{"compound": "L12 Pt3Cu", "space_group": "Pm-3m, #221", "system": "under +2.4% shear between [110] and [001]", "method": "LDA", "DOS within ~0.2 eV of EF [states/eV per atom]": 0.775, "elastic strain energy [meV atom⁻¹]": 3.121}
{"compound": "AgTi2", "space_group": "I4/mmm, #139", "system": "uniaxially strained by -1.5% along [110]", "method": "LDA", "cell volume per atom [Å3/atom]": 16.0}
{"compound": "MnCs2Te2", "space_group": "Ibam, #72", "system": "uniaxially strained by -1.5% along [010]", "method": "SCAN", "largest local magnetic moment (spin contribution) [μ_B]": 4.397}
{"compound": "ordered Sn0.2Si0.3Ge0.5", "space_group": "R3m, #160", "method": "PET-OMat-S (machine-learned potential)", "compression modulus [GPa]": 58}
{"compound": "AgScS2", "space_group": "R3m, #160", "method": "AM05", "calculated direct band gap [eV]": 1.835}
{"compound": "alpha-NiS", "system": "+2.4% isotropic strain within the (0001) plane", "method": "PBEsol", "εzz (z normal to the (0001) plane) [%]": -2.060}
{"compound": "ZrN", "space_group": "P6_3/mmc, #194", "system": "keeping the NbN lattice", "method": "r2SCAN", "remark": "without LO-TO splitting", "top zone-centre optical mode [cm-1]": 657}
{"compound": "MoTaN2", "space_group": "P6_3/mmc, #194", "system": "-1.5% isotropic strain within the (10-10) plane", "method": "r2SCAN", "cell volume per atom [Å3/atom]": 10.2}